r²SCAN run on a-InGaZnO4 (cooling rate 270 K/ps), O atom (bonded to 1 In and 2 Ga; to 2 In and 1 Ga without the defect; 2.48 Å from the defect) at an O vacancy holding two H (charge +2; as one H on metal and a hydroxyl; the missing O was bonded to 1 In, 1 Ga and 2 Zn; nearest metals Ga at 1.8 Å, Zn at 2.1 Å, In at 2.3 Å, Zn at 2.5 Å and Zn at 3.3 Å) (remark: such values missed their lab check; a learned potential made the glass) finished: ¹⁷O quadrupole coupling C_Q (eQV_zz/h) = 4.65 MHz, electric field gradient asymmetry parameter = 0.77